DFT results

Crystal, Symmetry, System, Method, Result, observed
Zr2MnOs, Fm-3m, -, DFT-r2SCAN, theoretical band gap 0.00 eV, -
BiAsTeS2, "P21/c, No. 14", -, r2SCAN+D4, density 5.76 g/cm³; energy above competing phases 46 meV/atom, -
RbICl, P42/m, -, DFT-PBE, volume 75.7 Å³ per atom, -
NaLa2FeO6, "P21/c, No. 14", -, r2SCAN+U, theoretical band gap 1.61 eV, -
BaLaDyMgSeS4, "Cmc21, No. 36", -, DFT-PBE, density 4.89 g/cm³, -
NaPd2O4, "Pm, No. 6", -, "the learned potential PET-MAD, at its own relaxed structure and not DFT's", "volume in a learned potential, at its own relaxed structure 13.48 Å³ per atom; formation energy in a learned potential, at its own relaxed structures -0.784 eV per atom; energy above rivals in a learned potential, at its own relaxed structures 78 meV per atom", -
La13Sm3Mg4Cu4, "R3m, No. 160", -, DFT-PBEsol, volume 29.2 Å³ per atom, -
AlF3, R-3m, -, DFT-r2SCAN, energy of formation -3.60 eV per atom, "AlF3 (trigonal, R-3c): formation enthalpy = -1510 kJ/mol (298.15 K)"
Sc2TiB5, Cmcm, -, DFT-PBE, density 3.91 g/cm³; energy above competing phases 51 meV/atom; cohesive energy 6.42 eV/atom; states at Fermi level 0.35 per eV per atom, -
uranium monoxide, "R-3m, No. 166", spin-unpolarized, DFT-r2SCAN, density 15.28 g/cm³; cohesive energy 6.40 eV/atom; states at Fermi level 2.383 per eV per atom, "UO (rock salt, Fm-3m): density = 14 g/cm³ (from lattice constant 4.93 A)"
NSe2Br3, "P21/m, No. 11", -, r2SCAN+D4, energy of formation 0.19 eV per atom, -
rock-salt TlCl, Fm-3m, -, r2SCAN+rVV10, energy of formation -1.18 eV per atom, TlCl (Pm-3m): formation enthalpy = -48.6 kcal/mol (298 K)